r2SCAN meta-GGA run on Pd5Cu7 in C2/m, Pt_{Pd} (next to 10 Cu and 2 Pd), 20% Pt finished: unit-cell edge length a = 11.10 Å, unit-cell parameter b = 3.728 Å, lattice parameter c = 8.403 Å, mean distance between the dopant and its 12 nearest neighbours = 2.634 Å, volume change per atom = 0.382 %
r2SCAN meta-GGA run on (110) CoV surface in Pm-3m, 8.1 Å film (remark: doubtful) finished: γ_surf = 2.80 J m⁻²
PET-OMat-S (machine-learned potential) run on Ag2Cu4AsPS8 in Pm finished: Voigt–Reuss–Hill shear modulus = 20.84 GPa, modulus of elasticity (Hill average) = 56.63 GPa, maximum zone-centre vibrational frequency of the computational cell = 452.1 cm⁻¹, energy of mixing ΔE_mix (reference states: AgCu2PS4 and AgCu2AsS4, both in space group Pmn21) = 2.286 meV atom⁻¹, Voigt-Reuss-Hill Poisson ratio ν_VRH = 0.359, speed of sound (longitudinal, polycrystalline) = 4.606 km s⁻¹
r2SCAN meta-GGA run on Ca2IrCuN in P4/mmm, Ru_{Ir}, 1 in 6 finished: unit-cell edge length a = 4.980 Å, lattice parameter c = 3.752 Å, mean distance between the dopant and its 2 nearest neighbours = 1.865 Å, volume change per atom = 0.019 %
HSE06 hybrid DFT run on HfNb2Se6, freestanding sheet finished: E_vac − E_F = 5.36 eV
r2SCAN meta-GGA run on (11-20) InB2P2As surface in P3m1, 5.2 Å film finished: conduction band minimum below the vacuum level = 4.43 eV
DFT (PBEsol) run on BaRh2Sb in R-3m, Ge substituting for Sb, 1 in 8 finished: substitution energy E_sub = 0.18 eV
HSE06 hybrid DFT run on (010) CdZn4Se3Te2 surface in Imm2, 8.4 Å film finished: conduction band minimum below the vacuum level = 3.47 eV